compound & space group & theory & formation energy per atom [eV atom⁻¹] \\
\hline
Sc3Ni2Hg & No. 123 & BLYP & -0.56 \\